First-principles data

crystal	method	shortest distance to an Rh atom at the most stable adsorption site [Å]	perpendicular height over the clean surface's highest atom, in the most favorable site [Å]	Bader partial charge at the energetically preferred site [e]	unsigned Hirshfeld spin moment of the adatom in its ground-state adsorption site [μB]
Si/Rh(110) (single adatom)	PBEsol	2.32	1.00	0.62	0.00